Computed values

Within r2SCAN+rVV10, PdKGe (#12) is found to have an energy of formation of -0.4 eV/atom.
Within DFT (r2SCAN), Ni3Al2Si (Cmmm) is found to have an energy of formation of -0.6 eV/atom.
Within r2SCAN+rVV10, InTl2KCl4 (#42) is found to have a net moment of 0.0 μB/atom.
Within DFT (r2SCAN), K6Cs20Si6O25 (#1) is found to have an energy of formation of -2.1 eV/atom.
the (010) TiAs2-type HfSb2 surface was studied in DFT (r2SCAN), where its surface energy equals 0.9 J/m2.
Within TASK, OsFeTiSi (#216) is found to have a computed excess of the least direct gap over the band gap in TASK of 0.14 eV.
Within r2SCAN+rVV10, TiV2C (P4/nmm) is found to have a net moment of 0.0 μB/atom.
Within VASP (PBEsol with hybrid band edges), GaAs doped to 10^19.72 cm⁻³ with beryllium and grown at 750 °C with the anion chemical potential a fraction 0.7 of the way from the anion-poor to the anion-rich limit is found to have a log10 of the holes per cm³ of 19.72, a log10 of the compensating charge per cm³ of 17.51 and a supersaturation of -0.168 eV.
ReAgO4 (#88) was studied in DFT (r2SCAN), where its energy of formation equals -1.4 eV/atom. Measurements on it find a formation enthalpy of -736.38 kJ/mol.
Within DFT (PBEsol), Pb2BiF7 (Imm2) is found to have a volume of 15 Å³/atom.
Within r2SCAN+rVV10, the (100) surface of rock-salt ScBi (Fm-3m) is found to have a work function of 4.2 eV.
Within r2SCAN+rVV10, PbRh3Sc2 (#123) is found to have a volume of 17 Å³/atom.